Computed values

reactant complex of the gas-phase oxidative addition Ru(Me-amd)2(CO) + NH3 → RuH(Me-amd)2(NH2)(CO), singlet; Me-amd: N,N'-dimethylacetamidinate by ωB97X-D3(BJ) -> N-H distance (bond that the reaction breaks) 1.02 Å, N-H Mayer bond order (bond that the reaction breaks) 0.96, Ru-N distance (bond that the reaction forms) 2.15 Å, Ru-N Mayer bond order (bond that the reaction forms) 0.45, Ru-H distance (bond that the reaction forms) 2.56 Å, Ru-H Mayer bond order (bond that the reaction forms) 0.03
the reactant complex of the gas-phase oxidative addition MoHCp(CO)2 + NH3 → MoH2(NH2)Cp(CO)2, singlet by ωB97X-D3(BJ) -> N-H distance (bond that the reaction breaks) 1.01 Å, N-H Mayer bond order (bond that the reaction breaks) 0.97, Mo-N distance (bond that the reaction forms) 2.28 Å, Mo-N Mayer bond order (bond that the reaction forms) 0.40, Mo-H distance (bond that the reaction forms) 2.76 Å, Mo-H Mayer bond order (bond that the reaction forms) 0.00
gaseous NHF2⁻, doublet, in loosely held pieces, anion of: difluoroamine by ωB97X-D3(BJ) -> N-H distance 1.116 Å, shortest N-F distance 1.401 Å
transition state of the gas-phase oxidative addition Rh(EtCp) + NH3 → RhH(EtCp)(NH2), on the singlet surface by ωB97X-D3(BJ) -> N-H distance (breaking bond) 1.38 Å, N-H Mayer bond order (breaking bond) 0.46, Rh-N distance (forming bond) 2.03 Å, Rh-N Mayer bond order (forming bond) 0.51, Rh-H distance (forming bond) 1.61 Å, Rh-H Mayer bond order (forming bond) 0.53
gaseous NHBr2⁻, doublet, in loosely held pieces, anion of: dibromoamine by ωB97X-D3(BJ) -> N-H distance 1.049 Å, shortest N-Br distance 1.826 Å
reactant complex of the gas-phase oxidative addition NbCp(CO)3 + NH3 → NbH(NH2)Cp(CO)3, S = 0 by ωB97X-D3(BJ) -> N-H distance (bond that the reaction breaks) 1.01 Å, N-H Mayer bond order (bond that the reaction breaks) 0.96, Nb-N distance (bond that the reaction forms) 2.37 Å, Nb-N Mayer bond order (bond that the reaction forms) 0.42, Nb-H distance (bond that the reaction forms) 2.86 Å, Nb-H Mayer bond order (bond that the reaction forms) 0.00
the gas-phase oxidative addition Co(CH2CHCH2)(CO)2 + NH3 → CoH(CH2CHCH2)(NH2)(CO)2 by ωB97X-D3(BJ) (remark: a species has a lower, rearranged form) -> N-H distance (broken bond, in the product) 2.36 Å, N-H Mayer bond order (broken bond, in the product) 0.06, Co-N distance (new bond in the product) 1.96 Å, Co-N Mayer bond order (new bond in the product) 0.85, Co-H distance (new bond in the product) 1.47 Å, Co-H Mayer bond order (new bond in the product) 0.74
the gas-phase oxidative addition Ru(dmbd)(CO)2 + NH3 → RuH(dmbd)(NH2)(CO)2, dmbd: 2,3-dimethylbutadiene by ωB97X-V (remark: a species has a lower, rearranged form) -> N-H distance (broken bond, in the product) 3.06 Å, N-H Mayer bond order (broken bond, in the product) 0.02, Ru-N distance (new bond in the product) 1.95 Å, Ru-N Mayer bond order (new bond in the product) 0.88, Ru-H distance (new bond in the product) 1.57 Å, Ru-H Mayer bond order (new bond in the product) 0.90